First-principles data

When Cu substituting for Mn in MnWO4 (P-1) (1 in 6) is calculated with PBEsol, the cell length a is 4.689 Å, the b-axis lattice constant is 5.556 Å, the lattice parameter c is 5.553 Å, the average bond length at the dopant site (6 nearest neighbors) is 2.147 Å and the volume change per atom is -0.325 %. We ran TM on W2FeB2 (P4/mbm) (remark: doubtful: it includes the strain energy of another functional's geometry) and found that its E_f is -0.5 eV/atom. We ran HSE06 on the (110) surface of Ta3As (I-4) (14.5 Å film) and found that its mean density of states in a window of roughly ±0.2 eV centred on E_F is 0.485 states/eV per atom. When the (10-10) surface of Ca2Mg3Ag (P63/mmc) (15.8 Å film) is calculated with r2SCAN, the mean nearest-neighbor separation is 3.126 Å, the separation of the film's two opposite outermost atomic planes is 14.17 Å and the separation of the closest pair of atoms is 2.939 Å. When a substitutional Cl impurity at the S site (Cl_S) in Na2HSI (P21/m) (substitution level 1/8) is calculated with PBEsol (remark: doubtful), the calculated max. energy gap near E_F is 1.277 eV. We ran HSE06 on In4AlP3SbAs (Cm) and found that its energy relative to the composition-weighted average of In4AlP3As2 and In4AlP3Sb2 in their Imm2 forms is 3.109 meV/atom. When the (11-20) SrAu2Cu surface (R-3m) (11.1 Å thick film) is calculated with r2SCAN, the mean nearest-neighbor separation is 2.755 Å, the separation of the film's two opposite outermost atomic planes is 8.889 Å and the separation of the closest pair of atoms is 2.591 Å. When the (010) SrScAgSeTe2 surface (Cmcm) (14.1 Å thick film) is calculated with r2SCAN+D3(BJ)-ATM, the surface formation energy is 0.8 J/m². We ran HSE06 on the (11-20) Ce2O2S surface (P-3m1) (7.8 Å thick film) (remark: doubtful) and found that its calculated VBM–CBM gap is 1.7 eV. We ran PBEsol+DMFT on Nb2GaB (P63/mmc) and found that its long-time d-shell moment in the paramagnet (maximum over sites) is 0.047 Bohr magnetons, its largest instantaneous d-shell moment m_inst is 1.700 Bohr magnetons and its quasiparticle mass renormalisation is 1.079. We ran r2SCAN on Hf substituting for Sc (site 3 of 3) in Sc3In3Al2N8 (C2) (1 in 6) and found that its cell length a is 6.410 Å, its b-axis lattice constant is 12.86 Å, its lattice parameter c is 5.444 Å, its average bond length at the dopant site (6 nearest neighbors) is 2.210 Å and its volume change per atom is 0.964 %. When WFe3 (Pm-3m) is calculated with PBEsol, the cell length a is 3.582 Å, the D_calc is 12.70 g cm⁻³, the mean nearest-neighbor separation is 2.533 Å and the separation of the closest pair of atoms is 2.533 Å.